Simulation summary

Task: estimate the GGA-PBEsol result for the band of the antisymmetric N-H stretch of NH2 bonded to Hf (one mode per cell) at the reacting site after the step O-HfBr3* + NH3 → O-HfBr2(NH2)* + HBr (earlier: HfBr4 binds at O-H and loses Br as HBr) on hydroxylated α-cristobalite SiO$_2$(101) (single silanols, 4.9 OH/nm²) (supercell cross-section 1.6 nm²) (remark: not checked against measurements; another conformer than in r2SCAN+rVV10; the product may have lower forms; rough, from few k-points).
Answer: absolute IR intensity A per cell (E ∥ surface, both directions summed) 6.3 km/mol